PBE0-D3(BJ) gives gaseous WOF4(NMe3) a dipole moment μ of 4.82 D, a HOMO level of -8.51 eV, a calculated HOMO–LUMO gap of 5.47 eV, a zero-point vibrational energy (ZPVE) of 359.9 kJ mol⁻¹, a standard absolute molar entropy, 298 K of 465 J/(mol K) and a harmonic ν̃ of the most intense IR band of 666 cm^-1.